Simulation summary

AsGeSe in #52, N at the Se position by HSE06 hybrid DFT (remark: not checked against measurements) → highest thermodynamically stable charge state 1 e, lowest charge state that is stable -1 e
CaF<sub>2</sub> (calcium fluoride) in #225, Na interstitial by r²SCAN with HSE06 band edges (remark: a lower state may be missing; a further charge may be stable) → highest thermodynamically stable charge state 1 e, lowest charge state that is stable 0.00 e
h-boron nitride, Ir at the B position by DD-RSH-CAM → highest thermodynamically stable charge state 2 e, lowest charge state that is stable -3 e
Cu<sub>2</sub>O (cuprous oxide) in #224, Ca at the Cu position by DD-RSH-CAM (remark: a further charge may be stable; this method missed its lab check) → highest thermodynamically stable charge state 1 e, lowest charge state that is stable 0.00 e
2H-MoS2 in P63/mmc, Sn on S's site by r²SCAN+rVV10 with HSE06 band edges → highest thermodynamically stable charge state 1 e, lowest charge state that is stable -2 e
zinc-blende boron phosphide in #216, F at the P position by r²SCAN with HSE06 band edges → highest thermodynamically stable charge state 1 e, lowest charge state that is stable -1 e
zinc-blende ZnSe, H at the Se position by DD-RSH-CAM (remark: this method missed its lab check) → highest thermodynamically stable charge state 1 e, lowest charge state that is stable -1 e
Al7BN8 in Cm, interstitial H, an ordered alloy by r²SCAN with HSE06 band edges (remark: a lower state may be missing) → highest thermodynamically stable charge state 1 e, lowest charge state that is stable -1 e
Al<sub>7</sub>GaN<sub>8</sub> in #8, Fe interstitial, ordered alloy by HSE06 hybrid DFT (remark: a lower state may be missing; a charge may not be stable; a further charge may be stable; this method missed its lab check) → highest thermodynamically stable charge state 3 e, lowest charge state that is stable -2 e
2H-molybdenum ditelluride in #194, F interstitial by DD-RSH-CAM (remark: a lower state may be missing; this method missed its lab check) → highest thermodynamically stable charge state 1 e, lowest charge state that is stable -1 e
wurtzite GaN in P63mc, interstitial As by DD-RSH-CAM (remark: a lower state may be missing; a further charge may be stable; this method missed its lab check) → highest thermodynamically stable charge state 3 e, lowest charge state that is stable -1 e
ZnTe (zinc telluride) in #216, P at the Te position by r²SCAN+rVV10 with HSE06 band edges (remark: this method missed its lab check) → highest thermodynamically stable charge state 0.00 e, lowest charge state that is stable -1 e